Simulation summary

PET-OMat-S (machine-learned potential) gives MgZr$_{11}$Si$_{8}$ (space group P4/m) an average volume per atom of 19 Å³/atom. PET-OMat-S (machine-learned potential) gives NaSr$_{2}$LaTi$_{4}$O$_{12}$ (space group P$\bar{4}$2m) ((001) in-plane biaxial strain of -1.6%) an average volume per atom of 12 Å³/atom. r2SCAN meta-GGA gives Hf3Ta3Al6C10 (space group P3m1) (at 10 GPa) an average volume per atom of 11 Å³/atom. GGA-PBEsol gives ZnMn$_{2}$Se$_{4}$ (space group Fd$\bar{3}$m) (under uniaxial strain of +0.5% in the [001] direction) an average volume per atom of 20 Å³/atom.